Computed values

At the DFT (PBEsol) level, rhombohedral ScInO₃ (space group R-3) (+0.5% equibiaxial strain in (0001)) shows a theoretical minimum direct band gap of 3.010 eV.
According to HSE06@PBE, spinel MgGa2O4 (space group Fd-3m) (+1% biaxial strain in the (001) plane) has a theoretical energy band gap of 4.61 eV.
At the RPBE level, β-cobalt aluminide (remark: doubtful) shows an average band velocity magnitude at E_F of 2.764 10⁵ m/s.
According to LDA (VWN), rhombohedral PbSnSe₃ (space group R3m) has a density of states within about 0.2 eV of the Fermi energy of 0.294 states/eV per atom.